Computed values

Crystal; Symmetry; Case; observed; Functional; Computed E_gap [eV]
C15 Mo2Zr; -; under an applied pressure of 10 GPa; Mo2Zr (Laves, Fd-3m) at ambient pressure: band gap = 0 eV (a metal, no gap); WC+SOC; 0.00
zincblende BeS; -; -; band gap = 5.5 eV; HSEsol; 3.94
LiNO3; R-3c; biaxial ε∥ = +1.6%, (0001) plane; -; PBE+D4; 2.99
ordered ZnTe0.25S0.75; P-43m; -; -; PBEsol; 1.18